Simulation summary

[r²SCAN] UNi8 [I4/mmm], (1 0 1) slab, spin polarisation off: E_surf = 2.01 J/m^2